Simulation summary

Calculations on O loss from MoOBr$_{2}$* to give MoBr$_{2}$* and O* on the Si-terminated (10$\bar{1}$1) facet of hexagonal-phase MoSi$_{2}$ with r²SCAN+rVV10//rev-vdW-DF2 (remark: the same calculation in rev-vdW-DF2 missed its lab check) yield an activation barrier from the adsorbed reactant of 0.95 eV. With r²SCAN+rVV10//rev-vdW-DF2, we obtain for the reaction MoO(PhEt)* → MoO* + PhEt* on Mo(111) (PhEt: ethylbenzene) (remark: the same calculation in rev-vdW-DF2 missed its lab check) an activation barrier from the adsorbed reactant of 0.77 eV. With optB88-vdW//rev-vdW-DF2, we obtain for the reaction Al(CH3)2ClI* → Al(CH3)ClI* + CH3* on Al/Sc-terminated Al3Sc(111) (remark: the same calculation in rev-vdW-DF2 missed its lab check; a lower path, on which other bonds change too, may exist; the saddle is mainly another motion than the bond's breaking) an activation barrier from the adsorbed reactant of 1.08 eV. With optB88-vdW//rev-vdW-DF2, we obtain for the reaction cyclo[CCHCHCHCH]* → cyclo[CCCHCHCH]* + H* on Si-terminated C49-TiSi2(021) (axes a < c < b) (remark: the same calculation in rev-vdW-DF2 missed its lab check) an activation barrier from the adsorbed reactant of 0.26 eV. Calculations on loss of one Cl atom from adsorbed Al(C$_{2}$H$_{5}$)Cl to the surface, forming Al(C$_{2}$H$_{5}$)* and Cl*, on Al-terminated CuAl$_{2}$(001) (θ phase) with r²SCAN+rVV10//rev-vdW-DF2 (remark: the same calculation in rev-vdW-DF2 missed its lab check) yield an activation barrier from the adsorbed reactant of 0.56 eV. With r²SCAN+rVV10//rev-vdW-DF2, we obtain for the conversion of cyclo[CCHCH$_{2}$CHCHCHCHCH]* to cyclo[CCCH$_{2}$CHCHCHCHCH]* + H* over IrSi(011) (Si-terminated, axes chosen so that b < a < c) (remark: the same calculation in rev-vdW-DF2 missed its lab check) an activation barrier from the adsorbed reactant of 1.12 eV. Calculations on CH$_{3}$NH* dissociation to CH$_{3}$N* + H* on the CoSi$_{2}$(110) surface exposing both Co and Si with r²SCAN+rVV10//rev-vdW-DF2 (remark: the same calculation in rev-vdW-DF2 missed its lab check) yield an activation barrier from the adsorbed reactant of 1.15 eV. Calculations on the elementary step SiCl2CH2CHCH2* + * → SiClCH2CHCH2* + Cl* on NiSi2(111) with Si termination with optB88-vdW//rev-vdW-DF2 (remark: the same calculation in rev-vdW-DF2 missed its lab check) yield an activation barrier from the adsorbed reactant of 0.75 eV. With r²SCAN+rVV10//rev-vdW-DF2, we obtain for C$_{2}$H$_{2}$(ads) → 2 CH(ads) on Ti$_{5}$Si$_{3}$(0001) with Si/Ti termination (remark: the same calculation in rev-vdW-DF2 missed its lab check; run without spin, with rev-vdW-DF2's change with spin added; the program warned about an electronic state; the saddle has no imaginary mode on a rigid slab; the barrier may be too low, as DFT didn't follow the whole path) an activation barrier from the adsorbed reactant of 1.89 eV. With r²SCAN+rVV10//rev-vdW-DF2, we obtain for the decomposition of adsorbed BOC(CH$_{3}$)(CHC(CH$_{3}$)(O)) to adsorbed acetylacetonate and adsorbed atomic boron on the (111) surface of copper (acac: acetylacetonate) (remark: the same calculation in rev-vdW-DF2 missed its lab check) an activation barrier from the adsorbed reactant of 1.87 eV. With rev-vdW-DF2, we obtain for the reaction CHCC* → CH* + C2* on Co/Si-terminated CoSi(100) (remark: this method missed its lab check) an activation barrier from the adsorbed reactant of 1.62 eV. Calculations on the reaction CN* → C* + N* on Ru(0001) precovered with 5.9 N per nm² (1.02 nm² cell) with rev-vdW-DF2 (remark: this method missed its lab check on clean surfaces' barriers) yield an activation barrier from the adsorbed reactant of 2.28 eV, a reverse activation barrier from the separately adsorbed products of 1.77 eV and an energy of the transition state less that on the clean surface, both relative to the gas of 1.57 eV. Calculations on the reaction CH3CHC* → CH2CHC* + H* on Si-terminated ZrSi2(021) (axes c < a < b) with rev-vdW-DF2 (remark: this method missed its lab check) yield an activation barrier from the adsorbed reactant of 1.03 eV. Calculations on the reaction CH3NH2* → CH3* + NH2* on Hf/N-terminated HfN(100) with optB88-vdW//rev-vdW-DF2 (remark: the same calculation in rev-vdW-DF2 missed its lab check; the program warned about an electronic state) yield an activation barrier from the adsorbed reactant of 1.43 eV and an energy of the transition state relative to the gas-phase reactant of 0.15 eV. With rev-vdW-DF2, we obtain for the dissociation step *CH$_{3}$C(C)NH → *CH$_{3}$CNH + *C on the (111) facet of Rh (remark: this method missed its lab check) an activation barrier from the adsorbed reactant of 0.76 eV. With RPBE//rev-vdW-DF2, we obtain for the elementary step cyclo[CH(CH$_{2}$CH$_{3}$)CH$_{2}$CH$_{2}$CH$_{2}$CH$_{2}$]* → cyclo[C(CH$_{2}$CH$_{3}$)CH$_{2}$CH$_{2}$CH$_{2}$CH$_{2}$]* + H* on the Ir(211) surface (remark: the reactant is unbound in this method, so this means little) an activation barrier from the adsorbed reactant of 0.75 eV. Calculations on the CH$_{2}$N* → HCN* + H* step on the Ni-terminated δ-Ni$_{2}$Si(100) slab (axes b < a < c) with RPBE//rev-vdW-DF2 yield an activation barrier from the adsorbed reactant of 0.78 eV. Calculations on the reaction Co(CH2CHCH)* → Co* + CH2CHCH* on Co(0001) with RPBE//rev-vdW-DF2 (remark: the saddle has no imaginary mode on a rigid slab) yield an activation barrier from the adsorbed reactant of 0.10 eV. With r²SCAN+rVV10//rev-vdW-DF2, we obtain for SiH$_{2}$F$_{2}$(ads) → SiH$_{2}$F(ads) + F(ads) on Si-terminated NbSi$_{2}$(10$\bar{1}$2) (remark: the same calculation in rev-vdW-DF2 missed its lab check) an activation barrier from the adsorbed reactant of 0.60 eV and an energy of the transition state relative to the gas-phase reactant of -0.36 eV. With rev-vdW-DF2, we obtain for the reaction SiClOH* → SiOH* + Cl* on Si-terminated tetragonal WSi2(112) (remark: this method missed its lab check) an activation barrier from the adsorbed reactant of 0.35 eV. Calculations on SiH$_{4}$* dissociation to SiH$_{3}$* + H* at the (110) surface of tungsten with rev-vdW-DF2 (remark: this method missed its lab check; it probably has a faster way to split) yield an activation barrier from the adsorbed reactant of 0.02 eV and an energy of the transition state relative to the gas-phase reactant of -2.67 eV. Calculations on the formation of cyclo[C(CH$_{2}$)CCCHCH]* and H* from cyclo[C(CH$_{2}$)CCHCHCH]* on the Sc/Si-terminated ScSi(010) slab (bulk axes c < a < b) with optB88-vdW//rev-vdW-DF2 (remark: the same calculation in rev-vdW-DF2 missed its lab check) yield an activation barrier from the adsorbed reactant of 1.54 eV. With optB88-vdW//rev-vdW-DF2, we obtain for the reaction CH3NC(CH3)NCH2* → CH3NC(CH3)NCH* + H* on Ni(111) (remark: the same calculation in rev-vdW-DF2 missed its lab check) an activation barrier from the adsorbed reactant of 0.68 eV and an energy of the transition state relative to the gas-phase reactant of -1.92 eV. Calculations on the reaction Al(EtCp)* → Al* + (EtCp)* on Al-terminated RuAl(100) with r²SCAN+rVV10//rev-vdW-DF2 (remark: the same calculation in rev-vdW-DF2 missed its lab check; DFT didn't follow the whole path) yield an activation barrier from the adsorbed reactant of 0.87 eV and an energy of the transition state relative to the gas-phase reactant of -0.42 eV.